Simulation summary

When Cd3BeS2Te2 (R3m) is calculated with SG4, the ΔHf is -0.42 eV per atom.
We ran MS0 on ZrAg2Ca2Se4S (Cm) and found that its ΔHf is -1.27 eV per atom.
We ran SG4 on In3CuSb2Te2 (P-4m2) and found that its ΔHf is -0.09 eV per atom.
We ran OFR2 on SrPdAl3 (I4mm) and found that its ΔHf is -0.55 eV per atom.
We ran HSE06 on Rh4Ti4Sb3As (P-43m) and found that its ΔHf is -1.09 eV per atom.
When Co2Ni3Ru (P3m1) is calculated with BLYP (remark: doubtful: it includes the strain energy of another functional's geometry), the ΔHf is 0.15 eV per atom.
We ran r2SCAN+D3(BJ) on InLuO3 (Cmc21) and found that its ΔHf is -2.81 eV per atom.
We ran SevenNet-l3i5 (machine-learned potential) on NiCo2Mn (I-4m2) and found that its ΔHf is -0.01 eV per atom.
We ran PET-MAD-S 1.6 (machine-learned potential) on V10Si6C (P-31m) and found that its ΔHf is -0.67 eV per atom.
When TiNbNi2Cd2 (P-3m1) is calculated with r²SCAN, the ΔHf is -0.01 eV per atom.
We ran PET-OMat-S (machine-learned potential) on TaTiVB3 (Imm2) and found that its ΔHf is -0.48 eV per atom.
We ran BLYP on IrBa (Cmcm) (remark: doubtful: it includes the strain energy of another functional's geometry) and found that its ΔHf is -0.50 eV per atom.
We ran MACE-MPA-0 (machine-learned potential) on Ni6TiGe6 (P6/mmm) and found that its ΔHf is -0.34 eV per atom.
We ran HSE06 on PbSi9C2 (P3m1) (remark: doubtful: it includes the strain energy of another functional's geometry) and found that its ΔHf is 0.77 eV per atom.
We ran r²SCAN on Pb2Mg3SnS6 (P3m1) and found that its ΔHf is -1.08 eV per atom.
We ran r²SCAN on SrPdAuAsSb (P4/nmm) and found that its ΔHf is -0.71 eV per atom.
When Ca4N2HBr (R-3m) is calculated with HSE06 (remark: doubtful: it includes the strain energy of another functional's geometry), the ΔHf is -1.15 eV per atom.
When V2UO6 (C2/m) is calculated with OFR2 (remark: doubtful: it includes the strain energy of another functional's geometry), the ΔHf is -2.82 eV per atom.
We ran HSE06 on Pb2CaS3 (I4/mmm) and found that its ΔHf is -1.12 eV per atom.
When NaNCO (R-3) is calculated with rev-vdW-DF2, the ΔHf is -0.25 eV per atom.
When Al4AgCo2Ir (R-3m) is calculated with MS-B86bl (remark: doubtful: it includes the strain energy of another functional's geometry), the ΔHf is -0.51 eV per atom.
When BiLa3Se2 (P-3m1) is calculated with HSE06 (remark: doubtful: it includes the strain energy of another functional's geometry), the ΔHf is -1.89 eV per atom.
When SrHOBr (P63mc) is calculated with HSE06, the ΔHf is -2.15 eV per atom.
When Cu2CoMnTe4 (P-42m) is calculated with PBEsol, the ΔHf is -0.06 eV per atom.